Calculated properties

We ran HISS on a substitutional N impurity at the O site in rhombohedral Ca4PdO6 (space group R-3c) (1 in every 24 substituted) and found that its calculated width of the largest electronic gap close to EF is 3.640 eV, its calculated gap between the highest occupied and lowest unoccupied levels is 3.640 eV, its net magnetic moment of the simulation cell (spin only) is 1 Bohr magnetons and its maximum atom-resolved spin moment is 0.736 Bohr magnetons.

When a substitutional Ir impurity at the Be site in orthorhombic BeSiN2 (1 in every 8 substituted) is calculated with HSE06 hybrid DFT, the calculated width of the largest electronic gap close to EF is 1.934 eV, the calculated gap between the highest occupied and lowest unoccupied levels is 1.934 eV and the net magnetic moment of the simulation cell (spin only) is 3 Bohr magnetons.

When rhombohedral Cd7Se6Te (space group R3m) is calculated with HISS, the calculated width of the largest electronic gap close to EF is 1.140 eV and the calculated gap between the highest occupied and lowest unoccupied levels is 1.140 eV.

We ran HSE06 hybrid DFT on ZnSeO3 (space group Pnma) and found that its calculated width of the largest electronic gap close to EF is 5.141 eV and its calculated gap between the highest occupied and lowest unoccupied levels is 5.141 eV.